{"formula": "amorphous InGaZnO4 cooled from the melt at 270 K/ps", "case": "O atom (bonded to 1 In and 2 Ga; 3.01 Å from the defect) at interstitial H (charge -1; as a hydroxyl; nearest metals Zn at 2.5 Å, Ga at 2.8 Å, In at 2.9 Å, Zn at 3.0 Å and Ga at 3.1 Å)", "xc": "LAK on r²SCAN geometries", "remark": "such values missed their lab check; a learned potential made the glass; metals trap two of the electrons, and in HSE06 such forms are almost never as stable as charge +1; includes a lasting rearrangement of the glass", "oxygen-17 quadrupolar coupling C_Q [MHz]": 4.74}